DFT results

DFT-PBEsol predicts that Mg2ZnSnSe4 (magnesium zinc tin selenide) [#121] (remark: doubtful: the cell and its end members may not have kept one structure) has an energy of mixing from Zn3SnSe4 and Mg3SnSe4 in the I-42m structure of -6.362 meV/atom.